Calculated properties

r2SCAN on r2SCAN+rVV10 geometries run on a-HfO2 with F coverage of 6.7 nm⁻², N atom (bonded to 2 C and Hf, and to Hf of the surface; one of 2 alike) of intact adsorbed HfCp(NMe2)3, coverage 0.84 per nm² (remark: one small patch, and a learned potential made the glass; the surface is metastable, as it has a lower form) finished: Bader charge of N (ground state) = -1.30 e, Bader charge of N (with the core hole, counting its charge) = -1.21 e, adsorbate's gain of Bader electrons with the core hole (which overstates the charge transfer) = 0.15, range of the initial-state N 1s shifts over the like atoms (highest less lowest) = 0.08 eV
RPBE//r2SCAN+rVV10 run on bare anatase TiO2(001), etch step CCl4(g) → CCl3 (near the surface, with no covalent bond to it) + Cl (on 1 Ti), with the surface's Ti-O and Ti-O parted, where the CCl3 is held as a cation (CCl4 breaking its C-Cl bond), 1.28 nm² cell (remark: not checked against measurements; the saddle may be that of another motion; the surface is metastable, as it has a lower form) finished: activation barrier (from the adsorbed state) = 0.58 eV, transition-state energy (relative to the separated reactants) = 0.82 eV, reverse barrier = 0.27 eV, overall barrier (largest rise from any state to a later one) = 0.82 eV
ωB97X-D3(BJ) run on gas-phase oxidative addition Ru(C2H5)Cp(CO) + HF → RuH(C2H5)CpF(CO) finished: activation entropy at 298 K and 1 bar (from separated reactants, singlet path) = -136.6 J/(mol K), zero-point contribution to the activation enthalpy (from separated reactants, singlet path) = 1.0 kJ/mol
binary-encounter-Bethe (BEB) theory on G0W0 levels//ωB97X-D3(BJ) run on gaseous AlH3(thf), name: trihydrido(tetrahydrofuran)aluminium (remark: not checked against measurements) finished: total electron-impact ionization cross section at 100 eV = 15.8 Å², total electron-impact ionization cross section at 200 eV = 12.4 Å², total electron-impact ionization cross section at 500 eV = 7.20 Å², total electron-impact ionization cross section at 1000 eV = 4.35 Å²
DFT (r2SCAN) run on InGaZnO4 (R3m) with As on 11.1% of the In sites (1.4×10²¹ cm⁻³), crystal with Ga and Zn in separate layers, periodic array of neutral dopants, at the undoped r2SCAN lattice, site symmetry m (remark: not checked against measurements; the cell's shape limits the site symmetry; another form is close in energy, and other methods may prefer it) finished: mean nearest-neighbor distance of As = 2.204 Å, shortest nearest-neighbor distance of As = 1.930 Å, longest nearest-neighbor distance of As = 2.515 Å, displacement of As from the lattice site = 0.22 Å, mean nearest-neighbor distance of the replaced atom in the undoped host = 2.188 Å
one-shot HSE06 on r2SCAN+rVV10 orbitals and geometries run on bulk body-centred tetragonal (P42/mnm) GaN (remark: not checked against measurements) finished: energy relative to the bulk wurtzite (P63mc) phase = 104.0 meV per cation
r2SCAN ΔSCF run on 4H-SiC, substitutional Al on the Si site paired with substitutional B on the Si site, 4H polytype, charge 0, on the Si site with 4 C at 1.88 to 1.89 Å and the Si site with 4 C at 1.89 to 1.90 Å, atom: C with 1 B at 1.60 Å, 2 Si at 1.88 Å and 1 Al at 2.05 Å, 1.6 Å from the defect (remark: such values missed their lab check; less sure, as charge may have moved towards the hole) finished: core-level C 1s binding-energy shift (relative to the same site in the perfect crystal) = -0.48 eV, core-level C 1s binding-energy shift (relative to the mean over C's sites in the perfect crystal) = -0.50 eV, final-state (screening) part of the C 1s shift (relative to the same site in the perfect crystal) = -0.43 eV
r2SCAN+rVV10//rev-vdW-DF2 run on reaction Hf(MeCp)(NH)* + H* → Hf(NH)* + MeCpH* on Hf/N-terminated HfN(100), MeCpH: 1-methylcyclopentadiene (remark: the same calculation in rev-vdW-DF2 missed its lab check; the saddle is only one stage's, and another may be higher; a lower path, on which other bonds change too, may exist; DFT didn't follow the whole path) finished: activation barrier from the separately adsorbed reactants = 2.36 eV
r2SCAN+rVV10 run on α-cristobalite SiO2 (101) with a trimethylsiloxy grafting density of 2.4 nm⁻² and a surface OH density of 2.4 nm⁻², C atom (in a molecule with no bond to the surface; bonded to 3 H and N; one of 4 alike) of intact adsorbed W(NtBu)2(NMe2)2, coverage 0.61 per nm² (remark: one of several forms of this termination) finished: shortest bond length C-H = 1.09 Å, longest bond length C-H = 1.10 Å, bond length C-N = 1.45 Å, height above the adsorbate-free surface's top heavy atom = 0.5 Å
hybrid DFT (HSE06) run on N substituting for O near the a-HfO2/a-InGa3Zn2O8 interface, 1.5 Å into the amorphous InGa3Zn2O8 from interface 1, at a site bonded to 2 Ga + 1 Hf, Fermi level at the VBM of amorphous InGa3Zn2O8, against N2 molecules and O2 molecules (remark: one site in one model; not checked against measurements) finished: formation energy (charge 0) = 4.84 eV, formation energy (charge -1) = 6.85 eV
hybrid DFT (HSE06) run on β-Ga2O3, substitutional Be on the Ga site paired with substitutional Hf on the Ga site, charge +1, spin 1/2, on the Ga site with 4 O at a mean 1.84 Å and the Ga site with 6 O at a mean 2.00 Å, about C1 symmetry, nucleus: O with 1 Be at 1.87 Å and 2 Ga at 2.11 Å, with the most spin finished: isotropic ¹⁷O hyperfine coupling a = -52.6 MHz, axial ¹⁷O hyperfine coupling b (A∥ = a + 2b) = -133 MHz, quadrupole coupling eQVzz/h of ¹⁷O = -14.2 MHz, field-gradient asymmetry η = 0.08, net spin on the atom (in its Voronoi cell) = 0.914 electrons, net s spin on the atom (in its PAW sphere) = 0.013 electrons
transition-state theory on HSE06-D3(BJ)//r2SCAN+rVV10 with a ωB97M-V cluster correction run on H-passivated Si(111), reaction Si(SiH3)4(g) + H* → Si(SiH3)3* + SiH4(g) (exchange with a surface group; the two bonds swap partners) at a surface Si atom, 1.15 nm² cell (remark: not checked against measurements) finished: log10 of the rate constant of crossing the barrier in s⁻¹ (from the adsorbed state, 400 °C) = -6.4, log10 of the rate constant of crossing the barrier in s⁻¹ (from the adsorbed state, 600 °C) = -2.0, log10 of the rate constant of crossing the barrier in s⁻¹ (from the adsorbed state, 800 °C) = 0.8, log10 of the rate constant of crossing the barrier in s⁻¹ (from the adsorbed state, 1000 °C) = 2.7
ωB97M-V with measured sublimation enthalpies and rev-vdW-DF2's formation energy of the solid run on the reaction MoF6(g) + 21/2 SiH2I2(g) → MoSi2(s) + 3/2 SiF4(g) + 7 SiHI3(g) + 7 H2(g) (remark: this method missed its lab check) finished: reaction enthalpy at 298 K = -10.29 eV
r2SCAN on HSE06 geometries run on hexagonal La2O3, substitutional Mn on the La site, charge 0, spin 2, about C1 symmetry, nucleus: O with 1 Mn at 1.93 Å and 3 La at 2.40 to 2.43 Å, 1.93 Å from the atom with the most spin (remark: in a test radical the isotropic part was over 25% off the all-electron value) finished: isotropic ¹⁷O hyperfine coupling a = -1.72 MHz, axial ¹⁷O hyperfine coupling b (A∥ = a + 2b) = 1.99 MHz
hybrid DFT (HSE06) run on corundum (Al2O3), substitutional C on the O site paired with substitutional Zn on the Al site, charge -1, spin 1, about C1 symmetry, nucleus: O with 4 Al at 1.84 to 1.97 Å, 2.71 Å from the atom with the most spin finished: principal ¹⁷O hyperfine value (smallest in size) = -10.3 MHz, principal ¹⁷O hyperfine value (middle in size) = -10.5 MHz, principal ¹⁷O hyperfine value (largest in size) = -20.0 MHz, core-polarization part of the isotropic ¹⁷O hyperfine coupling = 2.24 MHz
r2SCAN+rVV10//rev-vdW-DF2 run on bond-breaking step ZnCl2* → ZnCl* + Cl* on zinc-precovered ruthenium (0001), 15.7 Zn nm⁻², 1.02 nm² cell (remark: the same calculation in rev-vdW-DF2 missed its lab check on clean surfaces' barriers) finished: activation barrier from the adsorbed reactant = 0.03 eV, reverse activation barrier from the separately adsorbed products = 0.24 eV, energy of the transition state relative to the gas-phase reactant = -1.21 eV
transition-state theory on r2SCAN+rVV10 run on amorphous SiO2 with one OH group per six Si atoms (Si36O75H6 model), reaction Si-O + CH3OH → Si-OCH3 + H-O of one molecule with one Si-O bond, at one 1.62 Å bond picked as typical, with the attacked Si bonded to 4 O, and the leaving O to 2 Si at an angle of 128° to the bond (remark: not checked against measurements; the glass is a bond-switching model; the highest of 2 saddles; rough, as the saddle's unstable mode wasn't resolved; a higher saddle may lie on the way; no tunnelling or back reaction) finished: log10 of the prefactor in s⁻¹ (including the zero-point term, 900 °C) = 13.1
DD-r2SCAN run on HfSiO4 (space group I41/amd), substitutional N on the O site, net spin 1 μB at charge +2 and 0 μB at charge +1, in a metastable form at charge +2 (remark: one charge is never the lowest (negative U); the same atoms are lower as another defect; the spin is unsure; such values missed their lab check) finished: emission width at 0 K (electron capture at charge +2) = 0.64 eV
transition-state theory on r2SCAN+rVV10 run on isolated Nb adatom on Mo(211) (remark: this method missed its lab check on barriers; the slab's magnetism may be an artefact) finished: rate per path of hopping in the easiest direction (25 °C) = 9100 s⁻¹, rate per path of hopping in the easiest direction (100 °C) = 460000 s⁻¹, rate per path of hopping in the easiest direction (250 °C) = 4e+07 s⁻¹, rate per path of hopping in the easiest direction (400 °C) = 4.7e+08 s⁻¹
hybrid DFT (HSE06) run on B4 ZnO, substitutional Li on the Zn site paired with a Zn monovacancy, charge -1, spin 1, about C1 symmetry, nucleus: Zn with 4 O at 1.90 to 2.02 Å, 3.92 Å from the atom with the most spin (remark: the isotropic part lacks core polarization) finished: isotropic ⁶⁷Zn hyperfine coupling a = -8.52 MHz, axial ⁶⁷Zn hyperfine coupling b (A∥ = a + 2b) = -0.87 MHz
binary-encounter-Bethe (BEB) theory on G0W0 levels//ωB97X-D3(BJ) run on gaseous RhCl(NH2), name: amidochlororhodium (remark: not checked against measurements; a ground state's spin is unsure) finished: peak total electron-impact ionization cross section = 13.1 Å², electron energy at the peak of the ionization cross section = 74 eV
HISS run on C substituting for O near the a-Al2O3/a-InGa3Zn2O8 interface, 1.0 Å into the amorphous InGa3Zn2O8 from interface 1 (remark: one site in one model; the glass itself may hold the carrier; includes a wider rearrangement of the stack; an unsure charge correction; the same calculation in HSE06 missed its lab check) finished: transition level above valence band of amorphous InGa3Zn2O8 (+6/0) = 3.62 eV
HSE06 on r2SCAN+rVV10 geometries run on (Mg, Ta) co-doped monoclinic HfO2 (P21/c) with 3.12% Mg and 6.25% Ta on the cation sites, stress-free, one quasi-random Hf29Ta2MgO64 cell (remark: not checked against measurements) finished: energy relative to the polar Pca21 phase = -68.1 meV per formula unit
ωB97M-V/SMD//B3LYP-D4 with 12 explicit outer waters run on aqueous [Hf(H3SiO4)2(OH)3(H2O)]⁻, octahedral, singlet, ligand bound by 2 O, protonated at O ×6; ligand, in any protonation state: silicate finished: total intrinsic atomic orbital charge on the outer waters = -0.09 e